Simulation summary

We ran r2SCAN+rVV10//rev-vdW-DF2 on the reaction Al(Me-amd)* → Al* + Me-amd* on Ru(0001) (Me-amd: N,N'-dimethylacetamidinate) (remark: the same calculation in rev-vdW-DF2 missed its lab check) and found that its activation barrier from the adsorbed reactant is 0.77 eV.
When the reaction MoF* → Mo* + F* on Mo(110) precovered with 10.7 F per nm² (surface cell area 1.12 nm²) is calculated with RPBE//rev-vdW-DF2 (remark: the layer rearranges into a higher form than its reference, and a lower one may exist; the layer has a lower arrangement that the search missed; the saddle has no imaginary mode on a rigid slab), the activation barrier from the adsorbed reactant is 0.71 eV and the reverse activation barrier from the separately adsorbed products is 0.44 eV.